Calculated properties

crystal, space group, case, method, remark, number of unpaired electrons per defect of charge +2, number of unpaired electrons per defect of charge +1, number of unpaired electrons per defect of charge 0
HfZrO4, Cmmm, Si on Zr's site, r2SCAN with HSE06 band edges, further charges may be stable, 0.00, 1, 0.00